- Zr3C2N (space group P-3m1, trigonal), N self-interstitial: r2SCAN meta-GGA volume that one added N atom takes up 9.5 Å³, change of the cell's net moment with one N atom added 0.00 μB